Calculations on the (111) surface plane of MgAuAl (F-43m) with DFT (r2SCAN) yield a surface energy of 0.92 J/m2.